| Formula | Symmetry | System | expt. | Method | Remark | Result |
|---|---|---|---|---|---|---|
| K2CuC2O6 | Fdd2, #43 | under 9 GPa pressure | - | HSE06 | - | highest spin moment of any atom 0.744 μ_B |
| stannite Cu2CdSnS4 | I-42m | +1% uniaxial strain along [100] | unstrained Cu2CdSnS4 (I-42m): band gap 1.37 eV | r2SCAN+D3(BJ) | - | theoretical bandgap 0.3 eV |
| CoCu3Al6 | P3m1 | - | - | PBEsol | - | DOS near E_F (about ±0.2 eV) 0.191 states/eV per atom; G_H 84.61 GPa; aggregate Young's modulus Y (VRH) 207.0 GPa; elastic constant C11 230.9 GPa; elastic constant C12 83.49 GPa; elastic constant C13 49.99 GPa |
| Zn2Cd2S2SeTe | Amm2, #38 | - | - | PET-OMat-S (machine-learned potential) | - | lowest optical phonon frequency at Γ (imaginary shown as negative) 40.95 cm⁻¹ |
| TiBrI2 | Ama2, #40 | - | - | r2SCAN | - | net spin moment 0.2 Bohr magnetons per atom |
| Fe-Rh-Al compound FeRh2Al3 | P4/mmm, #123 | applied [100]–[001] shear of +1.8% | - | r2SCAN | - | DOS near E_F (about ±0.2 eV) 0.359 states/eV per atom; energy relative to the unstrained structure 1.711 meV per atom; shearing stress 2.418 GPa |
| tantalum arsenide | I41md, #109 | +1% [100] uniaxial strain | - | r2SCAN+D3(BJ)-ATM | - | energy relative to the unstrained structure 0.968 meV per atom; σ_uniaxial (tensile > 0) 1.707 GPa |
| BaMoH6 (barium molybdenum hydride) | R-3m, #166 | - | - | HSE06 | - | net spin moment 0.3 Bohr magnetons per atom |
| Ti6O | P-31c | - | - | PBEsol+DMFT | - | largest persistent d-electron local moment in the paramagnet 0.087 μ_B; instantaneous d-shell moment (maximum over sites) 1.650 μ_B; m*/m_band 1.242 |
| In3GaSe3S | Cm, #8 | - | - | PBEsol | - | theoretical lowest direct bandgap 0.589 eV |
| B2SbAs | Cm, #8 | - | - | r2SCAN-L | - | hole eff. mass (directional harmonic avg.) 0.292 m0 |
| C6H6N2O4Se | Cc, #9 | - | - | SevenNet-0+D3(BJ) (machine-learned potential) | - | G_H 6.77 GPa; aggregate Young's modulus Y (VRH) 17.63 GPa; Poisson's ratio (Voigt–Reuss–Hill average) 0.301 |
| strontium tungstate | P2/c, #13 | +3% [001] uniaxial strain, lateral dimensions fixed | - | HSE06 | - | theoretical lowest direct bandgap 4.789 eV |
| PdSi2 | I4/mmm | - | - | HSE06 | doubtful: it includes the strain energy of another functional's geometry | energy per atom referenced to the C2/m structure 237.8 meV per atom |
| TaWNb2S8 (tantalum tungsten niobium sulfide) | P3m1, #156 | - | - | rVV10 | - | lowest optical phonon frequency at Γ (imaginary shown as negative) 13.99 cm⁻¹ |
| Cu-In compound CuIn4 | Im-3m, #229 | - | - | PBEsol+SOC | - | DOS near E_F (about ±0.2 eV) 0.397 states/eV per atom |